{"compound": "InNb₂Rh₂Sb", "space_group": "I-42d, tetragonal", "system": "(110) surface, 6.5 Å film", "method": "WC", "calculated band gap [eV]": 0.00}
{"compound": "BiSb₃Sc₅Te", "space_group": "Cmcm, orthorhombic", "method": "PET-OMat-S (machine-learned potential)", "bulk modulus [GPa]": 62}